Computed values

wurtzite GaN in P63mc, Li on Ga's site next to S on N's site, in its lowest form at each charge by DD-r²SCAN (remark: not checked against measurements) => minimum principal component of the elastic dipole tensor for q = 0 (positive = expansive) 12.2 eV, middle principal value of the elastic dipole tensor P_ij at q = 0 (positive = expands the crystal) 16.4 eV, P_1 in the 0 charge state (elastic dipole principal values ordered P_1 ≥ P_2 ≥ P_3, positive for dilatation of the crystal) 17.5 eV
4H-silicon carbide in P63mc, No. 186, N at an interstitial site paired with Si on the C site (N_i–Si_C), in its lowest form at each charge by hybrid DFT (HSE06) (remark: not checked against measurements) => lowest principal value of the force dipole tensor at defect charge q = +1, Fermi level at the top of the valence band (positive when it dilates the crystal) 6.2 eV, elastic dipole tensor, middle principal component, q = +1, E_F at VBM, positive if the defect expands the lattice 28.3 eV, maximum principal elastic dipole, charge +1, E_F − E_VBM = 0 (positive for expansion) 42.9 eV
HZO in Pc, No. 7, O monovacancy paired with a La-on-Hf substitution (V_O–La_Hf), an ordered alloy, in its lowest form at each charge by DD-r²SCAN (remark: the supercell may bias an open shell's anisotropy; not checked against measurements) => minimum principal component of the elastic dipole tensor for q = 0 (positive = expansive) 10.6 eV, middle principal value of the elastic dipole tensor P_ij at q = 0 (positive = expands the crystal) 13.1 eV, P_1 in the 0 charge state (elastic dipole principal values ordered P_1 ≥ P_2 ≥ P_3, positive for dilatation of the crystal) 15.2 eV
C in Fd-3m, Fe on C's site, in its lowest form at each charge by hybrid DFT (HSE06) => lowest principal value of the force dipole tensor at defect charge q = +1, Fermi level at the top of the valence band (positive when it dilates the crystal) 22.0 eV, elastic dipole tensor, middle principal component, q = +1, E_F at VBM, positive if the defect expands the lattice 22.0 eV, maximum principal elastic dipole, charge +1, E_F − E_VBM = 0 (positive for expansion) 26.1 eV
alpha-alumina in R-3c, No. 167, Cl-on-O substitution paired with a Cl-on-O substitution (Cl_O–Cl_O), in its lowest form at each charge by hybrid DFT (HSE06) (remark: not checked against measurements) => minimum principal component of the elastic dipole tensor for q = 0 (positive = expansive) 39.0 eV, middle principal value of the elastic dipole tensor P_ij at q = 0 (positive = expands the crystal) 56.7 eV, P_1 in the 0 charge state (elastic dipole principal values ordered P_1 ≥ P_2 ≥ P_3, positive for dilatation of the crystal) 58.9 eV